At the GGA-PBEsol level, Al₄N₃P (Amm2, #38) shows a formation energy from the elements of -1.0 eV/atom.